1. unbroken Si–N bond near the interface of nitrided SiO2 on (001) silicon, 1.5 Å into the amorphous SiO2 from interface 1, total charge 0, reaction: Si-N + HCl → Si-Cl + H-N: HISS (remark: one path at one site in one model; may include a change elsewhere in the stack; not checked against measurements) Ea (forward) 3.02 eV, reverse barrier 2.62 eV, reaction energy, ΔE 0.40 eV
2. an O vacancy near the interface of SiO2 on the polar faces of 4H-SiC, 3.5 Å into the amorphous SiO2 from interface 1, the Si face, (0001), of 4H-SiC against SiO2, total charge 0, reaction: Si-Si + a free H atom → Si• + H-Si, or a bridge of H: HISS (remark: one path at one site in one model; the start is hardly a minimum; the reactants have a lower arrangement; not checked against measurements) Ea (forward) 0.02 eV
3. normal Si-O bond near the interface of (001) monoclinic HfO2 on amorphous SiO2, 0.6 Å into the amorphous SiO2 from interface 2, total charge 0, reaction: Si-O + H2 → Si-H + H-O: r²SCAN+rVV10 (remark: one path at one site in one model; the bonds that change differ from those named; not checked against measurements) Ea (forward) 3.04 eV, reverse barrier 0.87 eV, reaction energy, ΔE 2.16 eV
4. SiO2/Si0.75Ge0.25(001) interface with the Si0.75Ge0.25 strained to Si, Si dangling bond (backed by two Si and one Ge, a model of the Pb1 centre) near the interface, 1.0 Å into the Si0.75Ge0.25 from interface 1, total charge 0, reaction: Si• + NH3 → Si-NH2 + H: LC-ωPBE (remark: one path at one site in one model; the bonds that change differ from those named; the released atom ends up bonded, not free; not checked against measurements) Ea (forward) 1.89 eV
5. a Si dangling bond (backed by two Si and one O) near the interface of HfSiO4 on Si(001), 0.6 Å into the Si from interface 2, the lower (001) face of Si against HfSiO4, total charge 0, reaction: Si-H + H2O → Si-OH + H2: r²SCAN+rVV10 (remark: one path at one site in one model; not checked against measurements) Ea (forward) 1.53 eV, reverse barrier 1.37 eV, reaction energy, ΔE 0.16 eV